Calculated properties

rutile GeO2 (No. 136), silver on the germanium site (Ag_Ge), Q = -1, S = 1, pseudo-D2h symmetry; DD-PBE0 on HSE06 geometries; net spin on all the Ag atoms 0.95 electrons; net spin on all the Ge atoms 0.01 electrons; net spin on all the O atoms 1.04 electrons